Calculated properties

Calculations on the (0001) facet of tistarite (titanium(III) oxide) with r2SCAN yield a surface energy γ of 1.84 J/m².

Calculations on Al2BiSb in I-42d with r2SCAN+rVV10 yield a hydrogenic donor ionization energy ED of 4.7 meV, an aB* of a hydrogen-like donor of 113.9 angstrom and an ε_static (point-charge screening) of 13.4.

With r2SCAN, we obtain for ZrCoSiH in P4/nmm a total magnetic moment per atom of 0.00 μB/atom.

With r2SCAN, we obtain for the (130) facet of V3GaN in Cmcm an electron work function of 4.39 eV.

With the study of a defect (r2SCAN+rVV10, against HSE06's band edges), we obtain for Sb substituting for Te (Sb_{Te}) in ordered CuIn0.5Al0.5Te2 in I-4 a formation energy of the defect with the Fermi level at mid-gap, under growth conditions that favour it of 0.54 eV.

With r2SCAN, we obtain for the (011) facet of AuGa in Pnma a r2SCAN E_ads(CO2, molecular) of -0.10 eV.

With PBEsol+U+V, we obtain for MnSn2O6 in P42/mnm (element: Mn) a mean Hubbard parameter U from linear-response calculations of 7.78 eV, a metal–ligand Hubbard ⟨V⟩ (LR) of 1.31 eV and a fraction of d character at the top of the valence band in PBEsol+U+V of 0.00 %.

Calculations on the (310) facet of Ga15SbN16 in Im-3m with r2SCAN yield a surface energy γ of 0.75 J/m².

Calculations on Zr2CdAl in P4/mmm with r2SCAN yield a G-modulus of 38 GPa and an elastic modulus of 101 GPa.

With r2SCAN+U ΔSCF, scaled to measurement, we obtain for Sr5Al3F19 in I4/m an estimated energy of the first Ce³⁺ 4f–5d absorption band of 4.51 eV.

Calculations on Ca8Ti8Te7SO48 in P312 with r2SCANh yield a formation energy of -2.43 eV per atom.

With r2SCAN, we obtain for the (100) facet of Ti4CO in I41md a surface energy γ of 2.43 J/m².